[hybrid DFT (HSE06)] HfO2 (Pca21), Ti on Hf's site next to a vacancy of O, charge -2, spin 1, on the O site with 4 Hf at a mean 2.18 Å, about C1 symmetry (remark: the electron may be partly the host's own): integrated spin density summed over all Hf sites = 0.11 electrons, integrated spin density summed over all O sites = 0.25 electrons, integrated spin density summed over all Ti sites = 1.64 electrons